compound  space group  method  remark  result
NiSb2O4  P42/mbc  DFT (LDA)  not the ground state  total magnetic moment per atom 0.29 Bohr magnetons per atom
perovskite cadmium metastannate  -  SevenNet-l3i5 (machine-learned potential)  -  enthalpy of formation -1.40 eV atom⁻¹